Y$_3$Cu$_4$Si$_4$ (001) [Immm], terminated by half a plane of Y, with YSi$_2$ beneath by r2SCAN meta-GGA -> E$_{vac}$ − E$_F$ 2.41 eV
ordered ScPt$_2$Ga$_{0.5}$Al$_{0.5}$ (0001) [P$\bar{3}$m1], Pt-terminated, with Ga beneath by r2SCAN meta-GGA -> E$_{vac}$ − E$_F$ 4.72 eV
Ti$_4$InN (010) [Cmcm], terminated by 2 Ti, with TiInN beneath by r2SCAN meta-GGA -> E$_{vac}$ − E$_F$ 3.64 eV
Ga$_2$GeTe (101) [I$\bar{4}$2d], terminated by half a plane of Te, with Ga beneath by r2SCAN+rVV10 -> E$_{vac}$ − E$_F$ 5.09 eV
ordered Ba$_{0.25}$Sr$_{0.5}$Ca$_{0.25}$ (111) [Fm$\bar{3}$m], Ba-terminated, with Sr beneath by r2SCAN meta-GGA -> E$_{vac}$ − E$_F$ 2.26 eV
orthorhombic dimolybdenum carbide (010), Mo$_2$C-terminated, with Mo$_2$C beneath by r2SCAN meta-GGA -> E$_{vac}$ − E$_F$ 4.31 eV [experiment: Mo2C (phase not stated): work function = 4.74 eV]
LaMo$_6$Se$_4$S$_4$ (010) [P1], La-terminated, with S beneath by r2SCAN meta-GGA -> E$_{vac}$ − E$_F$ 3.13 eV
V$_3$O$_5$F (001) [Pmn2$_1$], F-terminated, with V beneath by r2SCAN meta-GGA -> E$_{vac}$ − E$_F$ 5.06 eV
ordered Hf$_{1.5}$Ti$_{0.5}$Sb (011) [Immm], Sb-terminated, with Ti beneath by r2SCAN meta-GGA -> E$_{vac}$ − E$_F$ 4.24 eV
ordered Zr$_{0.25}$Ti$_{0.75}$Sb (01$\bar{1}$2) [R3], Sb-terminated, with TiSb beneath by r2SCAN meta-GGA -> E$_{vac}$ − E$_F$ 4.40 eV
MgIr3Si7 [R-3c], (10-11) surface, ending in IrSi over Mg by r2SCAN meta-GGA -> E$_{vac}$ − E$_F$ 4.43 eV
Mg$_4$Ag$_3$ (101) [I4/mmm], Ag-terminated, with Ag and Mg beneath by r2SCAN meta-GGA -> E$_{vac}$ − E$_F$ 3.89 eV
Tb$_6$FeBi$_2$ (0001) [P$\bar{6}$2m], Tb$_3$Fe-terminated, with Tb$_3$Bi$_2$ beneath by r2SCAN+rVV10 -> E$_{vac}$ − E$_F$ 2.90 eV
theta-CuGa$_2$ (101), Ga-terminated, with Cu beneath by r2SCAN meta-GGA -> E$_{vac}$ − E$_F$ 4.31 eV
TiAl2 [Cmmm], (131) surface, ending in TiAl2 over TiAl2 by r2SCAN meta-GGA -> E$_{vac}$ − E$_F$ 4.47 eV
SrPd2Al9 [I41/amd], (110) surface, ending in SrAl over 2 Al by r2SCAN meta-GGA -> E$_{vac}$ − E$_F$ 3.43 eV
Ti2VIn [P4/mmm], (100) surface, ending in 2 Ti over VIn by r2SCAN meta-GGA -> E$_{vac}$ − E$_F$ 3.59 eV
Sr$_8$Mn$_2$FeN$_8$ (100) [C2/m], terminated by half a plane of Sr, with SrN beneath by r2SCAN meta-GGA -> E$_{vac}$ − E$_F$ 2.45 eV
LaPt$_5$ (10$\bar{1}$1) [P6/mmm], Pt-terminated, with LaPt$_2$ beneath by r2SCAN meta-GGA -> E$_{vac}$ − E$_F$ 4.39 eV
BaPd$_2$P$_2$ (100) [P4/mmm], PdP$_2$-terminated, with BaPd beneath by r2SCAN meta-GGA -> E$_{vac}$ − E$_F$ 5.36 eV
NiAs-type CuSn (0001) [P6$_3$/mmc], Cu-terminated, with Sn beneath by r2SCAN meta-GGA -> E$_{vac}$ − E$_F$ 4.08 eV
Ca$_2$NiO$_4$ (101) [I4/mmm], NiO-terminated, with O beneath by r2SCAN meta-GGA -> E$_{vac}$ − E$_F$ 5.51 eV
γ′-Pt$_3$Al (111), Pt$_3$Al-terminated, with Pt$_3$Al beneath by r2SCAN meta-GGA -> E$_{vac}$ − E$_F$ 5.09 eV
IrP3O9 [P-1], (01-1) surface, ending in O over P by r2SCAN meta-GGA -> E$_{vac}$ − E$_F$ 7.84 eV